Computed values

We ran HSE06 on a complex of P replacing Si and B replacing C in 3C-carborundum (3C polytype, charge +1, spin 1/2, about Cs symmetry, nucleus: Si with 3 C at 1.87 to 1.90 Å and 1 B at 2.01 Å, 2.01 Å from the atom with the most spin, mean of 2 alike) (remark: probably depends on the cell's size) and found that its site spin magnetisation (Voronoi-cell integration) is 0.070 electrons, its PAW-sphere s spin population of the atom is 0.002 electrons, its site-projected net spin of p character (PAW sphere) is 0.039 electrons and its d-orbital spin population in the atom's PAW sphere is 0.012 electrons. We ran HSE06 on Rh replacing Ga in β-gallium sesquioxide [C2/m] (charge +2, spin 1, on the Ga site with 6 O at a mean 2.00 Å, about Cs symmetry, nucleus: Rh with 6 O at 1.91 to 2.01 Å, part of the defect and with the most spin) and found that its site spin magnetisation (Voronoi-cell integration) is 1.079 electrons, its PAW-sphere s spin population of the atom is 0.003 electrons, its site-projected net spin of p character (PAW sphere) is 0.001 electrons and its d-orbital spin population in the atom's PAW sphere is 1.073 electrons. When a complex of Nb replacing Hf and Lu replacing Hf in monoclinic hafnium(IV) oxide [P21/c] (charge -1, spin 1/2, about C1 symmetry, nucleus: Lu with 7 O at 2.15 to 2.34 Å, part of the defect, 3.29 Å from the atom with the most spin) is calculated with DD-PBE0 on HSE06 geometries, the site spin magnetisation (Voronoi-cell integration) is 0.000 electrons. We ran r2SCAN on HSE06 geometries on Pt on Si's site next to interstitial Na in diamond cubic Si [Fd-3m] (charge 0, spin 1/2, about C1 symmetry, nucleus: Si with 4 Si at 2.33 to 2.36 Å, 3.96 Å from the atom with the most spin) (remark: the ground state is unsure) and found that its site spin magnetisation (Voronoi-cell integration) is 0.032 electrons. When Se on As's site next to a vacancy of Ga in zinc-blende GaAs [F-43m] (charge 0, spin 1, about Cs symmetry, nucleus: Ga with 4 As at 2.46 to 2.48 Å, 4.52 Å from the atom with the most spin, mean of 2 alike) is calculated with HSE06 (remark: the ground state is unsure), the site spin magnetisation (Voronoi-cell integration) is 0.032 electrons, the PAW-sphere s spin population of the atom is 0.003 electrons, the site-projected net spin of p character (PAW sphere) is 0.020 electrons and the d-orbital spin population in the atom's PAW sphere is 0.004 electrons. When Al on Si's site next to Ti on Hf's site in HfSiO4 [I41/amd] (charge 0, spin 1/2, about Cs symmetry, nucleus: Ti with 8 O at 1.93 to 2.31 Å, part of the defect, 2.12 Å from the atom with the most spin) is calculated with PBEsol on HSE06 geometries, the site spin magnetisation (Voronoi-cell integration) is -0.022 electrons. We ran DD-PBE0 on HSE06 geometries on a complex of a single vacancy and N on a lattice site in diamond-cubic germanium [Fd-3m] (at the measured lattice, charge 0, spin 1/2, about Cs symmetry, nucleus: Ge with 3 Ge at 2.45 to 2.47 Å, with the most spin) (remark: probably depends on the cell's size; sensitive to the k-mesh) and found that its site spin magnetisation (Voronoi-cell integration) is 0.274 electrons. We ran DD-PBE0 on HSE06 geometries on a complex of Ta replacing Zr and Cl replacing O in baddeleyite (zirconium(IV) oxide) (charge -1, spin 1/2, on the O site with 3 Zr at a mean 2.09 Å, about C1 symmetry, nucleus: Zr with 6 O at 2.03 to 2.26 Å and 1 Cl at 2.60 Å, 3.64 Å from the atom with the most spin) (remark: this charge is never the stable one) and found that its site spin magnetisation (Voronoi-cell integration) is 0.004 electrons. We ran DD-PBE0 on HSE06 geometries on a complex of N replacing O and F replacing O in periclase (magnesium monoxide) (charge +1, spin 1/2, about C2 symmetry, nucleus: Mg with 4 O at 2.02 to 2.10 Å, 1 N at 2.10 Å and 1 F at 2.25 Å, 2.1 Å from the atom with the most spin, mean of 2 alike) and found that its site spin magnetisation (Voronoi-cell integration) is 0.000 electrons. We ran PBEsol on HSE06 geometries on a complex of a P-on-In antisite and N replacing P in zinc-blende indium monophosphide [F-43m] (charge +1, spin 1/2, about C3v symmetry, nucleus: P with 3 P at 2.26 Å, part of the defect, 3.23 Å from the atom with the most spin) (remark: this charge is never the stable one) and found that its site spin magnetisation (Voronoi-cell integration) is 0.079 electrons. We ran r2SCAN on HSE06 geometries on a complex of a vacancy on the N sublattice and Zr replacing Al in wurtzite aluminium nitride (charge 0, spin 1, about Cs symmetry, nucleus: Zr with 4 N at 2.10 to 2.86 Å, part of the defect and with the most spin) and found that its site spin magnetisation (Voronoi-cell integration) is 0.780 electrons. We ran r2SCAN on HSE06 geometries on Mg on Hf's site next to Sr on Hf's site in HfZrO4 [Pc] (polar orthorhombic phase, Hf and Zr in alternate (001) planes, charge -1, spin 1/2, about C1 symmetry, nucleus: O with 2 Zr at 2.11 to 2.22 Å, 1 Hf at 2.18 Å, 1 Mg at 2.24 Å and 1 O at 2.40 Å, 3.14 Å from the atom with the most spin) (remark: this charge is never the stable one) and found that its site spin magnetisation (Voronoi-cell integration) is 0.093 electrons. When a complex of a H interstitial and S replacing O in alpha-quartz silicon(IV) oxide [P3221] (charge 0, spin 1/2, about C1 symmetry, nucleus: Si with 3 O at 1.60 to 1.61 Å and 1 S at 2.09 Å, 2.64 Å from the atom with the most spin) is calculated with PBEsol on HSE06 geometries (remark: this charge is never the stable one), the site spin magnetisation (Voronoi-cell integration) is 0.004 electrons. When Zn replacing Sn in rutile tin(IV) oxide [P42/mnm] (charge -1, spin 1/2, about Cs symmetry, nucleus: Sn with 6 O at 2.06 to 2.07 Å, 4.8 Å from the atom with the most spin, mean of 2 alike) is calculated with HSE06, the site spin magnetisation (Voronoi-cell integration) is 0.000 electrons. When Si on Y's site in cubic Y2O3 [Ia-3] (charge +2, spin 1/2, on the Y site with 6 O at a mean 2.28 Å, about C1 symmetry, nucleus: Y with 6 O at 2.21 to 2.48 Å, 2.23 Å from the atom with the most spin) is calculated with PBEsol on HSE06 geometries, the site spin magnetisation (Voronoi-cell integration) is -0.011 electrons. We ran r2SCAN on HSE06 geometries on Hg replacing Si in zinc-blende SiGe (an ordered alloy, charge +1, spin 3/2, about Td symmetry, nucleus: Si with 4 Ge at 2.40 Å, 7.87 Å from the atom with the most spin, mean of 12 alike) (remark: the ground state is unsure; probably depends on the cell's size; sensitive to the k-mesh) and found that its site spin magnetisation (Voronoi-cell integration) is 0.018 electrons. When Mn on Ga's site in zinc-blende GaP [F-43m] (charge 0, spin 2, about C3v symmetry, nucleus: P with 3 Ga at 2.34 to 2.35 Å and 1 Mn at 2.40 Å, 2.4 Å from the atom with the most spin, mean of 3 alike) is calculated with r2SCAN on HSE06 geometries, the site spin magnetisation (Voronoi-cell integration) is -0.002 electrons. We ran HSE06 on a complex of Si replacing B and Al replacing B in hexagonal boron nitride (at the measured lattice, charge 0, spin 1/2, about C1 symmetry, nucleus: Si with 3 N at 1.68 to 1.71 Å, part of the defect and with the most spin) and found that its site spin magnetisation (Voronoi-cell integration) is 0.585 electrons, its PAW-sphere s spin population of the atom is 0.085 electrons, its site-projected net spin of p character (PAW sphere) is 0.170 electrons and its d-orbital spin population in the atom's PAW sphere is 0.015 electrons. When Re replacing Al in sapphire (aluminum(III) oxide) (charge -1, spin 1/2, about C1 symmetry, nucleus: Re with 6 O at 2.08 to 2.13 Å, part of the defect and with the most spin) is calculated with r2SCAN on HSE06 geometries, the site spin magnetisation (Voronoi-cell integration) is 0.771 electrons. We ran PBEsol on HSE06 geometries on vanadium replacing Ti in rutile (titanium(IV) oxide) (charge -1, spin 1, about D2h symmetry, nucleus: Ti with 6 O at 1.93 to 2.00 Å, 3.57 Å from the atom with the most spin, mean of 4 alike) and found that its site spin magnetisation (Voronoi-cell integration) is 0.009 electrons. We ran r2SCAN on HSE06 geometries on Sn replacing La in hexagonal lanthanum sesquioxide (charge 0, spin 1/2, about C3v symmetry, nucleus: La with 7 O at 2.38 to 2.76 Å, 5.33 Å from the atom with the most spin, mean of 3 alike) (remark: this charge is never the stable one) and found that its site spin magnetisation (Voronoi-cell integration) is 0.000 electrons.